- Na3Li4Zn3Cl13 (space group P63): r2SCAN meta-GGA static εr 5.5
- Zr5GaSn3 (space group #193): r2SCAN meta-GGA net magnetization 0.00 μ_B/atom